Calculations on conduction electrons in hexagonal SrGaPO (space group #186) with HSE06+SOC yield a thermopower at 300 K for a doping level of 1e+18 cm⁻³ of -524 μV K⁻¹, a thermopower at 300 K for a doping level of 1e+19 cm⁻³ of -329 μV K⁻¹, a thermopower at 300 K for a doping level of 1e+20 cm⁻³ of -154 μV K⁻¹ and a thermopower at 300 K for a doping level of 1e+21 cm⁻³ of -42 μV K⁻¹. With r2SCAN meta-GGA, we obtain for γ′-V2O5 (space group #62) a phonon contribution to the Helmholtz free energy (T = 50 K) of 77 meV per atom, a phonon contribution to the Helmholtz free energy (T = 100 K) of 75 meV per atom, a phonon contribution to the Helmholtz free energy (T = 200 K) of 65 meV per atom, a phonon contribution to the Helmholtz free energy (T = 298 K) of 49 meV per atom, a phonon contribution to the Helmholtz free energy (T = 600 K) of -36 meV per atom and a phonon contribution to the Helmholtz free energy (T = 1000 K) of -201 meV per atom. Calculations on hexagonal EuCuAs (space group #194) with r2SCAN meta-GGA yield an rms vibrational amplitude of europium along a single axis at T = 0 K of 0.037 Å, an rms vibrational amplitude of copper along a single axis at T = 0 K of 0.047 Å and an rms vibrational amplitude of arsenic along a single axis at T = 0 K of 0.042 Å. With r2SCAN meta-GGA, we obtain for Bi 4f in kusachiite (Bi2CuO4) (reference: bismuth, in space group 166) an E_B measured from E_VBM of 157.76 eV, a core-level shift of 0.76 eV, an initial-state component of the XPS chemical shift of -0.32 eV and a screening contribution to ΔE_B of 1.08 eV.